According to HSE06 on r2SCAN+rVV10 geometries, an unsupported 8-cation-layer (011) slab cleaved from ferroelectric o-Hf0.5Zr0.5O2 (Pca21) (polar axis c, Hf and Zr in alternate planes, with 1 × (O replaced by N on the positive face and H⁺ added on the negative face) per 37 Å² cell) (remark: not checked against measurements; sensitive to the arrangement of H) has a vacuum level of the positively polarized surface relative to the negatively polarized surface of 0.33 eV.
At the PBEsol on r2SCAN+rVV10 geometries level, an unsupported 8-cation-layer (011) slab cleaved from ferroelectric o-ZrO2 (Pca21) (polar c axis, coverage of 2 H2O per 38 Å² on each face) (remark: not checked against measurements; it may have no barrier to the lower form; sensitive to the arrangement of H; only metastable) shows a vacuum level of the positively polarized surface relative to the negatively polarized surface of -1.88 eV.
According to PBEsol on r2SCAN+rVV10 geometries, an unsupported 8-cation-layer (101) slab cleaved from ferroelectric o-HfO2 (Pca21) (polar c axis, coverage of 3 H2O per 36 Å² on each face) (remark: not checked against measurements; it may have no barrier to the lower form; sensitive to the arrangement of H; only metastable) has a vacuum level of the positively polarized surface relative to the negatively polarized surface of -2.85 eV.
According to r2SCAN on r2SCAN+rVV10 geometries, the 4-cation-layer free-standing (0001) slab of hexagonal wurtzite ZnO (P63mc) (2×2 cell (36 Å²), adsorbed ion pairs at 2 per cell, F⁻ on the positive face, H⁺ on the negative face) (remark: not checked against measurements; sensitive to the arrangement of H) has a vacuum level of the positively polarized surface relative to the negatively polarized surface of 1.87 eV.
According to r2SCAN on r2SCAN+rVV10 geometries, a free-standing (0001) film of 6 cation layers cut from wurtzite (P63mc) GaN (bare) (remark: not checked against measurements; unsure, as the film's gap is nearly or fully closed in r2SCAN+rVV10) has a vacuum level of the positively polarized surface relative to the negatively polarized surface of -2.26 eV.
According to r2SCAN on r2SCAN+rVV10 geometries, the 2-cation-layer free-standing (0001) slab of hexagonal wurtzite AlN (P63mc) (2×2 cell, with 3 × (OH⁻ added on the positive face and H⁺ added on the negative face) per 33 Å² cell, faces named by its polarization as cut) (remark: not checked against measurements; the film left that phase as it relaxed, and what it became depends on the search; the phase may yet survive in DFT; sensitive to the arrangement of H) has a vacuum level of the positively polarized surface relative to the negatively polarized surface of 0.60 eV.